Computed values

α-cristobalite SiO₂(101) with 4.9 Q³ silanols/nm², Sn atom (in C4H12N2Sn; bonded to 2 N, and to O of the surface) of the adsorbed product of the step O-Sn(NMe2)3* + H → O-Sn(NMe2)2* + HNMe2 (earlier: Sn(NMe2)4 binds at O-H and loses NMe2 as HNMe2), coverage 0.61 per nm²
functional: r2SCAN ΔSCF on r2SCAN+rVV10 geometries
remark: its lab check passed, but had no case like this; its calibration, in a metal, may not carry over; the product may have lower forms
BE(Sn 3d5/2) relative to E_vac of the surface prior to adsorption (single-line experimental calibration): 491.92 eV